YMnC$_2$ (Cmcm), +−+− spin arrangement | r²SCAN | magnetic moment: 0.00 μB per atom